Calculated properties

Task: estimate the r2SCAN + Boltzmann transport result for CsCl-type RhAl(110) with one adsorbed Cl atom per cell (100 Å² surface cell) (remark: this method missed its lab check on pure metals; a wider cell would probably scatter more).
Answer: drift-momentum loss fraction 1 − p on electron scattering (specular = 0) 0.204, surface-scattering contribution to the resistivity–thickness product per surface, thick-film limit, averaged over current directions 5.78 μΩ cm nm, one surface's contribution to (ρ − ρ$_0$)d in a thick film with current along [001] 5.53 μΩ cm nm, one surface's contribution to (ρ − ρ$_0$)d in a thick film with current along [1$\bar{1}$0] 6.09 μΩ cm nm, diffuse scattering cross section per defect 10.2 Å² and increase in ρt over the clean surface, normalized to 1 defect per nm² 2.89 μΩ cm nm